rev-vdW-DF2 gives adsorbed CH2OH on Ru(0001) (cyclopentadienyl precoverage 1.9 nm⁻²) (1.59 nm² cell) a closest C(ads)–Ru(surf) contact of 2.12 Å, a closest O(ads)–Ru(surf) contact of 2.31 Å, a longest intra-adsorbate C-H bond length of 1.13 Å, a C-O bond length of the adsorbed species of 1.47 Å and an O-H bond length of the adsorbed species of 0.99 Å.